Formula, Space group, Case, Theory, Remark, Result
Ir5Cu intermetallic, "P4/mmm, no. 123", -, SevenNet-l3i5 (machine-learned potential), -, bulk modulus 304 GPa
Bi2SnGeSb2Te8, Pm, -, CAM-B3LYP, -, calculated smallest direct gap 2.777 eV
yttrium tantalum niobium oxide Y2TaNbO8, "Pnc2, no. 30", at 12 GPa, PBE0@PBE, -, calculated band gap 5.83 eV
SnGe3Se3Te, Amm2, "+2% biaxial strain in the (100) plane, other dimensions held", r²SCAN0, -, calculated band gap 1.13 eV
Co8Ag, I4/mmm, -, GGA-PBEsol, -, volume 11.1 Å³ per atom
HgMnSeTe, P3m1, -, SevenNet-0 (machine-learned potential), -, formation energy -0.19 eV per atom
Cu2ZnO4, Fd-3m, -, LDA, doubtful, energy relative to the I41/a structure 50.71 meV/atom
copper tungsten sulfide Cu2WS5, "C2/m, no. 12", -, optB88-vdW, doubtful: it includes the strain energy of another functional's geometry, formation energy -0.36 eV per atom
iridium monosilicide, "P21/c, no. 14", -, HSE12s, -, density of states within about 0.2 eV of the Fermi level 0.030 states/eV per atom
Ag2CdSiSe2Te2, Fmm2, -, r²SCAN, -, volume 28.6 Å³ per atom
RuCu3Al8 intermetallic, "C222, no. 21", +2.4% biaxial strain in the (010) plane, r²SCAN, -, "density of states within about 0.4 eV of the Fermi level 0.382 states/eV per atom; mean in-plane stress, positive in tension 3.160 GPa"
Sr2CuF6, Cmce, -1% uniaxial strain along [100], HSE, -, largest spin moment on one atom 0.802 μB